Compound & Symmetry & Case & Theory & Remark & Result \\
\hline
orthorhombic Mn-Fe-Co compound MnFe3Co2 & Cmmm & - & hybrid DFT (HSE06) & - & electronic density of states near the Fermi level (within about 0.2 eV) 0.214 states/eV per atom; DOS spin polarization near E_F -11.86 %; maximum atom-resolved spin moment 3.576 μ_B \\
hexagonal Mg-In compound Mg4In3 (0001) & P6_3/m & 13.2 Å film & HISS & doubtful & electronic density of states near the Fermi level (within about 0.2 eV) 0.264 states/eV per atom \\
beta-LiSn (0 0 1) & - & 10.7 Å film & r2SCAN+SOC & doubtful & electronic density of states near the Fermi level (within about 0.2 eV) 0.423 states/eV per atom \\
Rh-Ni compound Rh2Ni3 & - & (001) slab, about 13 Å thick ({110} on the underlying cubic axes), with Co for the outermost Ni & DFT (r2SCAN) & - & electronic density of states near the Fermi level (within about 0.2 eV) 0.807 states/eV per atom; DOS spin polarization near E_F -36.75 %; maximum atom-resolved spin moment 2.154 μ_B \\
tetragonal Ti-Ta-Ir compound TiTaIr2 (1 1 0) & P4/mmm & 4.1 Å film & r2SCAN+SOC & - & electronic density of states near the Fermi level (within about 0.2 eV) 1.016 states/eV per atom \\
Pt2PdGe4 & R-3m & (11-20) surface, 9.9 Å film & DFT-PBEsol & - & electronic density of states near the Fermi level (within about 0.2 eV) 0.414 states/eV per atom \\
tetragonal Nb-Ir-Pd compound Nb5Ir4Pd (1 0 1) & P4/mmm & 11.2 Å film & SOGGA & - & electronic density of states near the Fermi level (within about 0.2 eV) 0.852 states/eV per atom \\
MnFe4Al3 & P4/mmm & (110) surface, 7.9 Å film & hybrid DFT (HSE06) & - & electronic density of states near the Fermi level (within about 0.2 eV) 0.247 states/eV per atom; DOS spin polarization near E_F 3.88 %; maximum atom-resolved spin moment 3.621 μ_B \\
orthorhombic La-Co-Au compound La5CoAu2 (0 1 0) & Pbam & 6.2 Å film & r2SCAN+rVV10 & - & electronic density of states near the Fermi level (within about 0.2 eV) 1.083 states/eV per atom \\
HfTa2Te6 & C2/m & sheet, 1 layer & optPBE-vdW & - & electronic density of states near the Fermi level (within about 0.2 eV) 0.681 states/eV per atom \\
monoclinic Sc-Hf-Au compound ScHfAu4 (0 1 0) & C2/m & 8.8 Å film & optB88-vdW & - & electronic density of states near the Fermi level (within about 0.2 eV) 0.560 states/eV per atom \\
CoCuInBi & Pmc21 & - & DFT-PBEsol & - & electronic density of states near the Fermi level (within about 0.2 eV) 0.735 states/eV per atom; Voigt–Reuss–Hill shear modulus 26.98 GPa; VRH Young's modulus 73.67 GPa; ν_H 0.365; aggregate compressional wave velocity V_P 3.474 km/s; v_t (polycrystal) 1.600 km/s \\
TiCoGe2 & P4/nmm & (100) surface, 9.2 Å film & hybrid DFT (HSE06) & - & electronic density of states near the Fermi level (within about 0.2 eV) 0.363 states/eV per atom \\
CoSeBr & Pmmn & - & DFT (r2SCAN) & - & electronic density of states near the Fermi level (within about 0.2 eV) 0.215 states/eV per atom; maximum atom-resolved spin moment 0.171 μ_B \\
La-Ir-Al compound LaIrAl3 & - & (100) slab, about 9 Å thick & rMS-RPBEl & doubtful & electronic density of states near the Fermi level (within about 0.2 eV) 0.619 states/eV per atom \\
Cu2SnTe3 & Imm2 & (100) surface, 8.6 Å film & hybrid DFT (HSE06) & - & electronic density of states near the Fermi level (within about 0.2 eV) 0.313 states/eV per atom \\
tetragonal Ir-Pt compound Ir3Pt & P4/mmm & - & r2SCAN+SOC & - & electronic density of states near the Fermi level (within about 0.2 eV) 1.000 states/eV per atom; ⟨v_F⟩ 4.789 10⁵ m/s \\
TiSi & Cmmm & (100) surface, 12.6 Å film & HSEsol & doubtful & electronic density of states near the Fermi level (within about 0.2 eV) 0.402 states/eV per atom \\
orthorhombic ruthenium aluminum phosphide (Ru6Al5P) & Immm & (0 0 1) facet, 6.3 Å film & DFT-PBEsol & - & electronic density of states near the Fermi level (within about 0.2 eV) 0.971 states/eV per atom \\
BaRh2Zn & R3m & - & r2SCAN+SOC & - & electronic density of states near the Fermi level (within about 0.2 eV) 0.949 states/eV per atom; ⟨v_F⟩ 2.019 10⁵ m/s \\
tetragonal La-Au-Ga compound La2Au2Ga (1 0 0) & P4/mbm & 15.7 Å film & hybrid DFT (HSE06) & - & electronic density of states near the Fermi level (within about 0.2 eV) 0.660 states/eV per atom \\
Au5Ag4In2 & Pbam & (010) surface, 9.3 Å film & DFT (r2SCAN) & doubtful & electronic density of states near the Fermi level (within about 0.2 eV) 0.328 states/eV per atom \\
monoclinic Rh-Cu compound Rh5Cu (0 1 0) & C2/m & 5.6 Å film & HISS & - & electronic density of states near the Fermi level (within about 0.2 eV) 0.731 states/eV per atom \\
orthorhombic Ag-In compound Ag2In (0 0 1) & Pnma & 13.2 Å film & r2SCAN+D4 & - & electronic density of states near the Fermi level (within about 0.2 eV) 0.366 states/eV per atom \\